DFT results

Compound  Case  Method  Isotropic ⁷Li hyperfine coupling a [MHz]  Axial ⁷Li hyperfine coupling b (A∥ = a + 2b) [MHz]  Quadrupole coupling eQVzz/h of ⁷Li [MHz]  Field-gradient asymmetry η  Net spin on the atom (in its Voronoi cell) [electrons]  Net p spin on the atom (in its PAW sphere) [electrons]
monoclinic gallia  lithium replacing gallium paired with beryllium replacing gallium, charge 0, spin 1/2, on the Ga site with 4 O at a mean 1.84 Å and the Ga site with 4 O at a mean 1.84 Å, about C1 symmetry, nucleus: Li with 4 O at 1.85 to 2.10 Å, part of the defect, 1.93 Å from the atom with the most spin  HSE06  -2.85  2.42  0.27  0.86  -0.003  -0.001